First-principles data

PET-OMat-S (machine-learned potential) run on CaSi2 [I41/amd] finished: bulk modulus = 63 GPa
EAM (force field) run on TaCoNiAl [F4̄3m], 1 + 1 superlattice finished: bulk modulus = 132 GPa
PBEsol run on Ru2Ge [Pnma] finished: bulk modulus = 262 GPa
PET-MAD-S 1.6 (machine-learned potential) run on LaCuHg₂ [Cmcm] finished: bulk modulus = 65 GPa
PBEsol run on TaNbCo [P4/mbm], 1 + 1 superlattice finished: bulk modulus = 227 GPa
MACE-MPA-0 (machine-learned potential) run on ScTi₂Co [P2₁/m] finished: bulk modulus = 94 GPa
r2SCAN run on rock-salt ZrN [Fm-3m] finished: bulk modulus = 264 GPa [measured: bulk modulus 248 GPa]
PET-OMat-S (machine-learned potential) run on Fe₂CoAl₂Ga₂ [Cmm2], 2 + 2 superlattice finished: bulk modulus = 147 GPa
r2SCAN run on AgAu [Pbcm], 2 + 2 superlattice finished: bulk modulus = 125 GPa
PBEsol run on ZrRu2SiGe [Pmmn], 2 + 2 superlattice finished: bulk modulus = 189 GPa
MACE-MPA-0 (machine-learned potential) run on Rh₆CoNi [P4/mmm], 1 + 1 superlattice finished: bulk modulus = 252 GPa
r²SCAN+rVV10 run on rocksalt lead selenide finished: bulk modulus = 54 GPa [measured: bulk modulus 50 GPa]
PBEsol run on FeCoRuGe [R-3m], 2 + 2 superlattice finished: bulk modulus = 225 GPa
LDA run on Ta₂MoFe [P4/mmm] finished: bulk modulus = 255 GPa
EAM (force field) run on MoWFe2Pt4 [P4/mmm], 1 + 1 superlattice finished: bulk modulus = 200 GPa
HISS run on NiGe2 [Fm-3m] finished: bulk modulus = 129 GPa
PBEsol run on BaSiGe [P2/m], 1 + 1 superlattice finished: bulk modulus = 51 GPa
SevenNet-l3i5 (machine-learned potential) run on Hf₃Zr₃Pt₄Ni₂ [Pm], 1 + 1 superlattice finished: bulk modulus = 149 GPa
MACE-MPA-0 (machine-learned potential) run on BaPtGaSnGe [Amm2], 2 + 2 superlattice finished: bulk modulus = 63 GPa
PBEsol run on CaF2-type platinum dialuminide finished: bulk modulus = 139 GPa
PET-OMat-S (machine-learned potential) run on Zr₄SiGe [P4/nbm], 1 + 1 superlattice finished: bulk modulus = 122 GPa
SevenNet-l3i5+D3(BJ) (machine-learned potential) run on Lu2TaNbO8 [C2], 1 + 1 superlattice finished: bulk modulus = 161 GPa
SevenNet-l3i5 (machine-learned potential) run on ZnCoPd6 [P-6m2], 1 + 1 superlattice finished: bulk modulus = 171 GPa
PBEsol run on TaRh [P4/mmm] finished: bulk modulus = 263 GPa